DFT results

ordered Ge0.875Si0.125 (C2/m, no. 12)
functional: MACE-MPA-0 (machine-learned potential)
V/N: 22.9 Å3/atom

Pd2GeSi (P4mm), Sb substituting for Ge, 1 in 8
functional: DFT (PBEsol)
unit-cell parameter a: 3.416 Å
lattice constant c: 5.116 Å
mean distance between the dopant and its 6 nearest neighbours: 2.648 Å
change in average atomic volume: 1.807 %